{"compound": "CeF6³⁻ (aq)", "system": "octahedral, spin multiplicity 2", "method": "B3LYP-D4/C-PCM with no outer waters", "d(Ce–F) [angstrom]": 2.335}